transition-state theory on r2SCAN+rVV10 predicts that the reaction Hf(NMe2)4 → C8H23HfN4* + H* (by C-H scission; Hf(NMe2)4 = tetrakis(dimethylamido)hafnium) at a full inhibitor layer of (dimethylamino)trimethylsilane (bound by SiMe3(NMe2) → SiC5H14N* + ½ H2; 1.9 per nm²) on pristine Ru(0001) (1.57 nm² cell, gas at 10 Pa) (remark: not checked against measurements; assumes that the H is carried off; the inhibitors move aside, over an unknown barrier; with estimated vibrations) has a base-10 logarithm of the per-site net rate in s⁻¹ at 150 °C, assuming no competing reactions of -8.1, a base-10 logarithm of the per-site net rate in s⁻¹ at 250 °C, assuming no competing reactions of -7.9 and a base-10 logarithm of the per-site net rate in s⁻¹ at 350 °C, assuming no competing reactions of -7.6.
transition-state theory on ωB97M-V//r2SCAN+rVV10 gives the reaction BuPO3H2 → O2P(OH)Bu* + H* (by O-H scission, opening one of the surface's Si-O bonds; BuPO3H2 = butylphosphonic acid) on methylated a-SiO2 representing SiOCH, with surface densities of 2.8 nm⁻² for Si-CH3 and 1.4 nm⁻² for OH (1.45 nm² cell, gas at 10 Pa) (remark: r2SCAN+rVV10 missed its lab check on sticking probabilities; a lower path may exist; one patch of a glass that a learned potential made; the product can fall back, so it assumes a further step that takes 1 s; the slab may have a lower form; with estimated vibrations) a base-10 logarithm of the per-site net rate in s⁻¹ at 150 °C, assuming no competing reactions of -10.0, a base-10 logarithm of the per-site net rate in s⁻¹ at 250 °C, assuming no competing reactions of -11.2, a base-10 logarithm of the per-site net rate in s⁻¹ at 350 °C, assuming no competing reactions of -12.1 and a base-10 logarithm of the per-site net rate in s⁻¹ at 450 °C, assuming no competing reactions of -12.7.
transition-state theory on rev-vdW-DF2//r2SCAN+rVV10 gives the reaction MoO2Cl2 → MoO2Cl* + Cl* on amorphous HfO2 with 6.7 OH/nm² (1.19 nm² cell, gas at 10 Pa) (remark: this method missed its lab check on sticking probabilities; a higher saddle may lie on the way; one patch of a glass that a learned potential made; other bonds change too; the product can fall back, so it assumes a further step that takes 1 s; the saddle may be that of another motion) a base-10 logarithm of the per-site net rate in s⁻¹ at 150 °C, assuming no competing reactions of 0.3, a base-10 logarithm of the per-site net rate in s⁻¹ at 250 °C, assuming no competing reactions of -0.3, a base-10 logarithm of the per-site net rate in s⁻¹ at 350 °C, assuming no competing reactions of -2.4 and a base-10 logarithm of the per-site net rate in s⁻¹ at 450 °C, assuming no competing reactions of -4.0.
transition-state theory on r2SCAN+rVV10 gives the reaction MoOF4 → MoF4* + O* at a full inhibitor layer of aniline (bound by aniline → C6H6N* + ½ H2; 2.0 per nm²), less one molecule per cell, on pristine W(110) (1.48 nm² cell, gas at 10 Pa) (remark: not checked against measurements; with estimated vibrations) a base-10 logarithm of the per-site net rate in s⁻¹ at 250 °C, assuming no competing reactions of 4.2, a base-10 logarithm of the per-site net rate in s⁻¹ at 400 °C, assuming no competing reactions of 4.1 and a base-10 logarithm of the per-site net rate in s⁻¹ at 550 °C, assuming no competing reactions of 3.9.
transition-state theory on HSE06-D3(BJ)//r2SCAN+rVV10 predicts that the reaction OH* + EtOH → OEt* + H2O (EtOH = ethanol) on amorphous Al2O3 with 7.2 OH/nm² (1.11 nm² cell, gas at 10 Pa) (remark: r2SCAN+rVV10 missed its lab check on sticking probabilities; one patch of a glass that a learned potential made; the slab has a lower form) has a base-10 logarithm of the per-site net rate in s⁻¹ at 150 °C, assuming no competing reactions of 1.6, a base-10 logarithm of the per-site net rate in s⁻¹ at 250 °C, assuming no competing reactions of 1.3, a base-10 logarithm of the per-site net rate in s⁻¹ at 350 °C, assuming no competing reactions of 1.1 and a base-10 logarithm of the per-site net rate in s⁻¹ at 450 °C, assuming no competing reactions of 0.9.
transition-state theory on optB88-vdW//r2SCAN+rVV10 predicts that the reaction SiPh(OMe)3 → C9H13O3Si* + H* (by C-H scission; SiPh(OMe)3 = trimethoxy(phenyl)silane) on pristine Cu(111) (1.48 nm² cell, gas at 10 Pa) (remark: r2SCAN+rVV10 missed its lab check on sticking probabilities; assumes that the H is carried off) has a base-10 logarithm of the per-site net rate in s⁻¹ at 150 °C, assuming no competing reactions of -6.2, a base-10 logarithm of the per-site net rate in s⁻¹ at 250 °C, assuming no competing reactions of -5.5, a base-10 logarithm of the per-site net rate in s⁻¹ at 350 °C, assuming no competing reactions of -5.0 and a base-10 logarithm of the per-site net rate in s⁻¹ at 450 °C, assuming no competing reactions of -4.5.
transition-state theory on r2SCAN+rVV10 gives the reaction Mo(NtBu)2(NMe2)2 → Mo(NtBu)(NMe2)2* + NtBu* (Mo(NtBu)2(NMe2)2 = bis(tert-butylimido)bis(dimethylamido)molybdenum) at a full inhibitor layer of butanethiol (bound by BuSH → C4H9S* + ½ H2; 5.9 per nm²), less one molecule per cell, on pristine Mo(110) (1.54 nm² cell, gas at 10 Pa) (remark: not checked against measurements; a surface atom is drawn up, over an unknown barrier; from a constrained structure, not a true saddle; its electronic state is in doubt; the final products' energy is unknown; with estimated vibrations) a base-10 logarithm of the per-site net rate in s⁻¹ at 150 °C, assuming no competing reactions of -75.8, a base-10 logarithm of the per-site net rate in s⁻¹ at 250 °C, assuming no competing reactions of -62.5 and a base-10 logarithm of the per-site net rate in s⁻¹ at 350 °C, assuming no competing reactions of -53.5.
transition-state theory on HSE06-D3(BJ)//r2SCAN+rVV10 gives the reaction [C6H5S]* + MoCl5 → Cl* + [C6H5S]MoCl4 at a full inhibitor layer of benzenethiol (bound by PhSH + NH2* → C6H5S* + NH3; 3.4 per nm²), less one molecule per cell, on a-Si3N4 with an areal density of 4.3 per nm² for NH2 and 4.3 per nm² for NH (1.16 nm² cell, gas at 10 Pa) (remark: not checked against measurements; from a constrained structure, not a true saddle; its edge-sharing tetrahedra may be unusually reactive; its electronic state is in doubt; one patch of a glass that a learned potential made; the slab has a lower form; with estimated vibrations) a base-10 logarithm of the per-site net rate in s⁻¹ at 250 °C, assuming no competing reactions of -10.1, a base-10 logarithm of the per-site net rate in s⁻¹ at 400 °C, assuming no competing reactions of -8.3 and a base-10 logarithm of the per-site net rate in s⁻¹ at 550 °C, assuming no competing reactions of -7.1.
transition-state theory on optB88-vdW//r2SCAN+rVV10 gives the reaction O-H* + Ta(NMe2)5 → O-Ta(NMe2)4* + HNMe2 (Ta(NMe2)5 = pentakis(dimethylamido)tantalum) on native copper oxide modeled as Cu2O(100) with 5.6 bridging OH nm⁻² (1.43 nm² cell, gas at 10 Pa) (remark: r2SCAN+rVV10 missed its lab check on sticking probabilities) a base-10 logarithm of the per-site net rate in s⁻¹ at 150 °C, assuming no competing reactions of 4.1, a base-10 logarithm of the per-site net rate in s⁻¹ at 250 °C, assuming no competing reactions of 3.9, a base-10 logarithm of the per-site net rate in s⁻¹ at 350 °C, assuming no competing reactions of 3.2 and a base-10 logarithm of the per-site net rate in s⁻¹ at 450 °C, assuming no competing reactions of 2.3.
transition-state theory on optB88-vdW//r2SCAN+rVV10 gives the reaction HfI4 → HfI3* + I* on amorphous MoO3 with 4.1 OH per nm² (a model of molybdenum's native oxide) (1.46 nm² cell, gas at 10 Pa) (remark: r2SCAN+rVV10 missed its lab check on sticking probabilities; a higher saddle may lie on the way; includes a rearrangement of the surface; no saddle was found; one patch of a glass that a learned potential made; the path is probably at a poor site; the product can fall back, so it assumes a further step that takes 1 s) a base-10 logarithm of the per-site net rate in s⁻¹ at 150 °C, assuming no competing reactions of -1.2, a base-10 logarithm of the per-site net rate in s⁻¹ at 250 °C, assuming no competing reactions of -1.6, a base-10 logarithm of the per-site net rate in s⁻¹ at 350 °C, assuming no competing reactions of -3.6 and a base-10 logarithm of the per-site net rate in s⁻¹ at 450 °C, assuming no competing reactions of -5.0.
transition-state theory on optB88-vdW//r2SCAN+rVV10 predicts that the reaction [C6H6N]* + SiH2I2 → I* + [C6H6N]SiH2I* at a full inhibitor layer of aniline (bound by aniline → C6H6N* + ½ H2; 4.5 per nm²), less one molecule per cell, on bare (100) face of TiN (1.78 nm² cell, gas at 10 Pa) (remark: not checked against measurements; a product has no bond to the surface, and might desorb; other bonds change too; the product can fall back, so it assumes a further step that takes 1 s; with estimated vibrations) has a base-10 logarithm of the per-site net rate in s⁻¹ at 250 °C, assuming no competing reactions of -8.0, a base-10 logarithm of the per-site net rate in s⁻¹ at 400 °C, assuming no competing reactions of -9.1 and a base-10 logarithm of the per-site net rate in s⁻¹ at 550 °C, assuming no competing reactions of -9.8.
transition-state theory on r2SCAN+rVV10 gives the reaction C3H9Si* + H2O → C3H10OSi + H* at a full inhibitor layer of (dimethylamino)trimethylsilane (bound by SiMe3(NMe2) + H* → SiC3H9* + C2H7N; 3.4 per nm²) on amorphous TiO2 with 4.1 OH/nm² (1.46 nm² cell, gas at 10 Pa) (remark: this method missed its lab check on layers' densities and losses; one patch of a glass that a learned potential made; with estimated vibrations) a base-10 logarithm of the per-site net rate in s⁻¹ at 150 °C, assuming no competing reactions of -9.1, a base-10 logarithm of the per-site net rate in s⁻¹ at 250 °C, assuming no competing reactions of -7.2, a base-10 logarithm of the per-site net rate in s⁻¹ at 350 °C, assuming no competing reactions of -5.9 and a base-10 logarithm of the per-site net rate in s⁻¹ at 450 °C, assuming no competing reactions of -5.0.